First-principles data

CdIn2SiO6 [R3] was studied in DFT (PBEsol), where its bulk modulus equals 167 GPa.
Within DFT (PBEsol), IrCo2Al3 [Cmmm] is found to have a bulk modulus of 210 GPa.